Calculated properties

We ran rev-vdW-DF2 on BH$_{3}$ adsorbed on the Rh(111) surface precovered with 23.8 × 10^14 B atoms/cm² (1.01 nm² cell) (remark: this method missed its lab check on clean surfaces; the surface itself rearranges; the layer rearranges into a lower form than its reference; an adsorbed state may be short-lived; the layer has a lower arrangement that the search missed) and found that its adsorption energy (negative if bound) is -2.16 eV and its change in adsorption energy from the clean surface (positive if weaker) is 0.53 eV.

When the Ru(CO)$_{2}$⁺ + PF$_{3}$⁻ channel in the electron-impact ion-pair dissociation of gas-phase Ru(CO)$_{2}$(PF$_{3}$) is calculated with ωB97M-V//ωB97X-D3(BJ) (remark: not checked against measurements), the thermochemical threshold energy at 0 K is 9.11 eV.

We ran DD-PBE0 on HSE06 geometries on a Ge-on-N substitution in GaN (charge 0, spin 1/2, about C1 symmetry, nucleus: Ga with 3 N at 1.91 to 1.93 Å and 1 Ge at 2.33 Å, 2.33 Å from the atom with the most spin) and found that its quadrupole coupling eQVzz/h of ⁶⁹Ga is 33.6 MHz and its net spin on the atom (in its Voronoi cell) is 0.154 electrons.

When the reaction RuO4 → RuO3* + O* at a full inhibitor layer of benzenethiol (bound by PhSH → C6H5* + S* + ½ H2; 1.9 per nm²), less one molecule per cell, on clean Ru(0001) (1.57 nm² cell, gas at 10 Pa) is calculated with transition-state theory on optB88-vdW//r2SCAN+rVV10 (remark: not checked against measurements; a higher saddle may lie on the way; a structure isn't fully relaxed; from a constrained structure, not a true saddle; its electronic state is in doubt; with estimated vibrations), the log10 of the net rate per site in s⁻¹, ignoring competing reactions (150 °C) is 4.3.

We ran LDA on polar orthorhombic (Pca21) HfO2 with Sn on 6.25% of the cation sites and uncompensated vacancies on 1.56% of the O sites (stress-free, one quasi-random Hf30Sn2O63 cell, lowest unconstrained path found for polarization reversal in 32 formula units) (remark: not checked against measurements; the path passes a structure below both polar states; the saddle is unconfirmed; a path that begins at a vacancy wasn't tried) and found that its switching barrier is 63.3 meV per formula unit.

We ran PBEsol on (Gd, Ti)-codoped Pbcn HfO$_{2}$ with 12.5% Gd and 6.25% Ti on the cation sublattice and 3.12% compensating vacancies on the O sublattice (stress-free, one quasi-random Hf26Gd4Ti2O62 cell) (remark: not checked against measurements) and found that its shortest edge of the pseudocubic cell is 5.018 Å, its middle edge of the pseudocubic cell is 5.211 Å and its longest edge of the pseudocubic cell is 5.661 Å.

When an O atom (bonded to 2 In and 2 Ga; 2.47 Å from the defect) at an O vacancy holding two H (charge 0; as two H on metals; the missing O was bonded to 2 In and 1 Zn; nearest metals In at 2.0 Å, Zn at 2.3 Å, In at 2.4 Å, Ga at 2.8 Å and Ga at 3.4 Å) in amorphous InGaZnO_x (In/Ga/Zn molar ratio 3/2/1) is calculated with r2SCAN (remark: such values missed their lab check; a learned potential made the glass), the quadrupole coupling C_Q of ¹⁷O is -2.94 MHz and the field-gradient asymmetry η is 0.76.

We ran optB88-vdW//rev-vdW-DF2 on the reaction AlH(Cp)* → AlH* + (Cp)* on Al/Rh-terminated RhAl(110) (remark: the same calculation in rev-vdW-DF2 missed its lab check) and found that its activation barrier from the adsorbed reactant is 0.22 eV.

When the gas-phase dissociative ionization e⁻ + TaMeCl3 → TaMeCl2 + Cl⁺ + 2 e⁻ is calculated with PBE0-D3(BJ)//ωB97X-D3(BJ) (remark: not checked against measurements; a ground state's spin is unsure), the thermochemical threshold energy at 0 K is 17.59 eV.

When a freestanding (011)-oriented monoclinic ZrO$_{2}$ (P21/c) thin film with a thickness of 5 cation layers (bare) is calculated with r2SCAN+rVV10 (remark: not checked against measurements), the mean bond length in cation layer 1 (counted from the face with the higher vacuum level) is 2.063 Å, the mean bond length in cation layer 2 (counted from the face with the higher vacuum level) is 2.124 Å, the mean bond length in cation layer 3 (counted from the face with the higher vacuum level) is 2.142 Å, the mean bond length in cation layer 4 (counted from the face with the higher vacuum level) is 2.138 Å and the mean bond length in cation layer 5 (counted from the face with the higher vacuum level) is 2.079 Å.

We ran HSE06 on N on O's site next to N on O's site in wurtzite ZnO (space group P63mc) (charge -1, spin 1/2, about Cs symmetry, nucleus: Zn with 1 N at 1.94 Å and 3 O at 1.99 to 2.02 Å, 1.94 Å from the atom with the most spin, mean of 2 alike) (remark: the isotropic part lacks core polarization) and found that its isotropic ⁶⁷Zn hyperfine coupling a is 1.40 MHz and its axial ⁶⁷Zn hyperfine coupling b (A∥ = a + 2b) is 2.84 MHz.

When Pca2₁ Hf$_{0.5}$Zr$_{0.5}$O$_{2}$ with La on 3.12% and Ta on 3.12% of the cation sites (stress-free, one quasi-random Hf15Zr15LaTaO64 cell) is calculated with r2SCAN, the mean static permittivity (at fixed strain) is 24.7, the static permittivity along the long axis a (at fixed strain) is 21.2, the static permittivity along b (at fixed strain) is 27.0 and the static permittivity along the polar axis c (at fixed strain) is 25.8.